- Sc2S2Se [R-3m]: RPA@r2SCAN formation energy -2.07 eV/atom
- Sn3SiS4Se4 [P2/m]: evGW0@r2SCAN calculated smallest direct gap 1.908 eV
- Na2SiAsP [Ima2]: HSE06 hybrid DFT density 2.600 g/cm³, mean distance to the nearest neighbour 2.541 Å, lattice constant a 6.132 Å, lattice constant b 11.46 Å, lattice constant c 6.541 Å, mean distance from the Na site to its 10 nearest neighbours 3.276 Å
- BaAuP [P-6m2], +1.5% uniaxial strain along [0001]: r2SCAN meta-GGA mean transverse strain -0.302 %
- A-lanthanum(III) oxide, +3.6% shear strain between [0001] and [1-100]: DD-PBE0 calculated band gap 5.67 eV; vs observed: unstrained La2O3 (P-3m1): band gap 6.0 eV (indirect, approximate)
- Y3Ru2Zn4 [C2/m], +3% biaxial strain in the (001) plane, other dimensions held: HSE06 hybrid DFT density of states within about 0.2 eV of the Fermi level 0.491 states/eV per atom, energy relative to the unstrained cell 19.27 meV/atom, mean in-plane stress, positive in tension 4.832 GPa
- Ni9ZnBi2 [P4/mmm]: DFT (PBEsol) elastic constant C13 143.5 GPa, elastic constant C33 225.6 GPa, elastic constant C44 88.47 GPa, largest spin moment on one atom 0.219 μB, Poisson's ratio (Hill average) 0.322, longitudinal speed of sound in a polycrystal 4.900 km/s
- BiVH6 [R-3]: DFT (PBEsol) net magnetic moment 0.26 μB/atom
- CdS (cadmium(II) sulfide) [R3m], at 6 GPa: HSE06 hybrid DFT calculated band gap 2.36 eV; vs observed: CdS (phase not stated) at ambient pressure: band gap 2.4 eV (bulk macrocrystals)
- Sc4IrNi2Zn [R-3m]: PBEsol+DMFT largest lasting moment of a d shell in the paramagnet 0.090 μB, largest instantaneous moment of a d shell 1.016 μB, mass enhancement of the quasiparticles 1.143
- Ti4GaC2S [P-6m2]: DFT (PBEsol) lowest optical phonon at the zone centre (negative if imaginary) 106.6 cm⁻¹
- TaMo6 [Fmmm]: EAM (force field) volume 15.9 Å³/atom
- W4MoN5 [P-6m2], -1.5% biaxial strain in the (11-20) plane: revTPSS density of states within about 0.2 eV of the Fermi level 0.530 states/eV per atom
- MgZrCo2 [Fm-3m]: RPA@r2SCAN formation energy -0.14 eV/atom
- KPH [P1]: HSE06 hybrid DFT (remark: doubtful: two programs disagree under PBEsol) lattice constant a 5.088 Å, lattice constant b 6.000 Å
- MgHg3S3Te [P3m1]: r2SCAN meta-GGA formation energy -0.49 eV/atom
- Sn2SSeTe2 [P2]: B3PW91 calculated band gap 1.52 eV
- cubic SrTaO3: rMS-RPBEl formation energy -2.67 eV/atom
- Ta5C3P2 [R-3m], +3% uniaxial strain along [0001], other dimensions held: HSE06 hybrid DFT calculated band gap 0.00 eV
- Tl2MnSnTe4 [I-42m], -2% biaxial strain in the (001) plane: MACE-MPA-0 (machine-learned potential) energy relative to the unstrained cell 3.079 meV/atom, mean in-plane stress, positive in tension -0.729 GPa
- MnS2 (manganese disulphide) [P63mc], spins up-down-up-down: rev-vdW-DF2 largest spin moment on one atom 2.704 μB, energy relative to the parallel start -3.157 meV per Mn atom, density of states within about 0.4 eV of the Fermi level 0.460 states/eV per atom; vs observed: MnS2 (Pa-3): ordered moment 5 μB (for Mn, 4.2 K)
- PdCu [Pmmn], on the lattice of PdAg: HSE06 hybrid DFT bulk modulus 46 GPa
- Zn3Bi2 [P-3m1]: DFT-LDA volume 22.4 Å³/atom
- Zr5Ni2Au [P-4m2]: r2SCAN meta-GGA density 8.602 g/cm³, mean distance to the nearest neighbour 2.698 Å, lattice constant a 5.259 Å, lattice constant c 5.377 Å, mean distance from the Au site to its 2 nearest neighbours 2.688 Å